formula  symmetry  system  theory  remark  result
Al₂O₃(0001) (α phase, clean surface)  -  C atom (bonded to H, C and N; C-C 1.37 Å, C-N 1.37 Å) of intact adsorbed pyrrole, coverage 0.73 per nm²  HSE06 ΔSCF on r2SCAN+rVV10 geometries  not checked against measurements  core-level C 1s binding-energy shift (relative to C bonded to H, N and C in gaseous pyrrole) -0.03 eV
beta-silicon nitride  #176  C incorporated on the Si sublattice complexed with H in an interstitial position, charge -1, atom: C with 1 H at 1.09 Å and 3 N at 1.48 to 1.54 Å, part of the defect  HSE06 ΔSCF on r2SCAN geometries  such values missed their lab check  core-level C 1s binding-energy shift (relative to C on Si's site at charge 0) -2.07 eV
amorphous SiO₂ with a surface Si-CH₃ density of 4.1 nm⁻²  -  C atom (in C5H10O2; bonded to 2 O and C, and to C of the surface) of reacted tBuCOOH (turned into C6H13O2 (with CH3 from the slab, on Si)), coverage 0.69 per nm²  HSE06 ΔSCF on r2SCAN+rVV10 geometries  not checked against measurements; one small patch, and a learned potential made the glass; other products may be lower  core-level C 1s binding-energy shift (relative to C bonded to 2 O and C in gaseous tBuCOOH) -1.93 eV
bare (110) face of RuAl  -  C atom (in CH3AlCl; bonded to 3 H and Al) of reacted AlMeCl2 (split into CH3AlCl (on Ru) and Cl (on Al and Ru)), coverage 1.00 per nm²  r2SCAN ΔSCF on r2SCAN+rVV10 geometries  not checked against measurements; other products may be lower  core-level C 1s binding-energy shift (relative to C bonded to 3 H and Al in gaseous AlMeCl2, after adding the adsorbate-free surface's work function) -2.53 eV; initial-state part of the C 1s shift (relative to C bonded to 3 H and Al in gaseous AlMeCl2, after adding the adsorbate-free surface's work function) -0.39 eV; final-state (screening) part of the C 1s shift (relative to C bonded to 3 H and Al in gaseous AlMeCl2, after adding the adsorbate-free surface's work function) -2.14 eV
Ru(0001) slab with an ordered (2×2) overlayer of O adatoms in threefold hcp positions (¼ monolayer)  -  C atom (in C8H13Pt; bonded to H, 2 C and Pt; one of 4 alike) of the adsorbed product of the step Pt(MeCp)Me3 → Pt(MeCp)Me2* + Me*, coverage 0.99 per nm²  r2SCAN ΔSCF on r2SCAN+rVV10 geometries  not checked against measurements; the product may have lower forms  core-level C 1s binding-energy shift (relative to C bonded to H, 2 C and Pt in gaseous Pt(MeCp)Me3, 1.43, 1.43 and 2.33 Å from its heavy neighbours, after adding the adsorbate-free surface's work function) -0.35 eV; initial-state part of the C 1s shift (relative to C bonded to H, 2 C and Pt in gaseous Pt(MeCp)Me3, 1.43, 1.43 and 2.33 Å from its heavy neighbours, after adding the adsorbate-free surface's work function) 1.70 eV; final-state (screening) part of the C 1s shift (relative to C bonded to H, 2 C and Pt in gaseous Pt(MeCp)Me3, 1.43, 1.43 and 2.33 Å from its heavy neighbours, after adding the adsorbate-free surface's work function) -2.05 eV
Cu(111) (clean surface)  -  C atom (in CH3; bonded to 3 H, and to 3 Cu of the surface) of the adsorbed product of the step SiMe3* → SiMe2* + Me* (earlier: SiMe3(NMe2) dissociates at its bond to NMe2), coverage 1.14 per nm²  PBEsol ΔSCF on r2SCAN+rVV10 geometries  not checked against measurements; the product may have lower forms  core-level C 1s binding-energy shift (relative to C bonded to 3 H and Si in gaseous SiMe3(NMe2), after adding the adsorbate-free surface's work function) -0.98 eV
fluorinated monoclinic HfO₂(1̄11) surface (18.3 F/nm²)  -  C atom (in C2H6, which has no bond to the surface; bonded to 3 H and C; one of 2 alike) of reacted AlMe3 (split into CH3Al (on F) and C2H6 (with no bond to the surface)), coverage 0.76 per nm²  PBEsol ΔSCF on r2SCAN+rVV10 geometries  not checked against measurements; the surface is metastable, as it has a lower form; other products may be lower  core-level C 1s binding-energy shift (relative to C bonded to 3 H and Al in gaseous AlMe3) 1.15 eV
Ir(111), with a quarter layer of O in fcc hollows (2×2)  -  C atom (in C5MoO5; bonded to O and Mo; C-O 1.13 Å, C-Mo 2.08 Å) of reacted Mo(CO)6 (split into C5MoO5 (on Ir and O) and CO (on Ir)), coverage 0.98 per nm²  PBEsol ΔSCF on r2SCAN+rVV10 geometries  not checked against measurements; other products may be lower  core-level C 1s binding-energy shift (relative to C bonded to O and Mo in gaseous hexacarbonylmolybdenum, after adding the adsorbate-free surface's work function) -1.74 eV
Mo(110) (clean surface)  -  C atom (bonded to O and Ru, and to 2 Mo of the surface) of intact adsorbed RuCpEt(CO)2, coverage 0.89 per nm²  RPBE ΔSCF on r2SCAN+rVV10 geometries  not checked against measurements  core-level C 1s binding-energy shift (relative to C bonded to O and Ru in gaseous RuCpEt(CO)2, after adding the adsorbate-free surface's work function) -3.23 eV
p(2×2) asymmetric-dimer reconstruction of clean Si(100)  -  C atom (in C5MoO5; bonded to O and Mo; one of 5 alike) of reacted Mo(CO)6 (split into C5MoO5 (on Si) and CO (on Si)), coverage 0.85 per nm²  HSE06 ΔSCF on r2SCAN+rVV10 geometries  not checked against measurements; other products may be lower; less sure, as electrons probably drifted into a level that the hole pulls down  core-level C 1s binding-energy shift (relative to C bonded to O and Mo in gaseous hexacarbonylmolybdenum) -1.54 eV
clean NiSi(010) slab (Miller indices referred to the Pnma cell with b shortest)  -  C atom (in CH3; bonded to 3 H, and to Si of the surface; 1.5 Å above the adsorbate-free surface's top heavy atom) of reacted GaMe3 (split into CH3Ga (on Ni and Si) and 2 × CH3 (on Si)), coverage 0.89 per nm²  RPBE ΔSCF on r2SCAN+rVV10 geometries  not checked against measurements; the thin slab distorts; the surface is metastable, as it has a lower form; other products may be lower  core-level C 1s binding-energy shift (relative to C bonded to 3 H and Ga in gaseous GaMe3, after adding the adsorbate-free surface's work function) -1.28 eV
bare (101̄0) face of AlN  -  C atom (in C2H5O; bonded to 3 H and C) of reacted EtOH (split into C2H5O (on Al) and H (on N)), coverage 1.08 per nm²  r2SCAN ΔSCF on r2SCAN+rVV10 geometries  not checked against measurements; other products may be lower  core-level C 1s binding-energy shift (relative to C bonded to 3 H and C in gaseous EtOH) -0.98 eV; initial-state part of the C 1s shift (relative to C bonded to 3 H and C in gaseous EtOH) 0.81 eV; final-state (screening) part of the C 1s shift (relative to C bonded to 3 H and C in gaseous EtOH) -1.79 eV
bare (100) face of TiN  -  C atom (bonded to 3 H and C; one of 2 alike) of intact adsorbed acetylacetone (enol), coverage 0.86 per nm²  r2SCAN ΔSCF on r2SCAN+rVV10 geometries  not checked against measurements; the hole is probably overscreened in this small cell  core-level C 1s binding-energy shift (relative to C bonded to 3 H and C in gaseous Hacac, 1.49 Å from its heavy neighbour, after adding the adsorbate-free surface's work function) -3.16 eV; final-state (screening) part of the C 1s shift (relative to C bonded to 3 H and C in gaseous Hacac, 1.49 Å from its heavy neighbour, after adding the adsorbate-free surface's work function) -2.03 eV
ZrO₂(1̄11) (monoclinic, clean surface)  -  C atom (bonded to H and 2 C; one of 3 alike) of intact adsorbed pyridine, coverage 0.75 per nm²  HSE06 ΔSCF on r2SCAN+rVV10 geometries  not checked against measurements  core-level C 1s binding-energy shift (relative to C bonded to H and 2 C in gaseous pyridine, 1.39 and 1.39 Å from its heavy neighbours) 0.15 eV